Computed values

Calculations on CuCdHgAs2O8 in P1, #1 with PBEsol (remark: doubtful: the cell and its end members may not have kept one structure) yield a mixing energy relative to CuCd2As2O8 and CuHg2As2O8 in the P-1 structure of 8.316 meV/atom.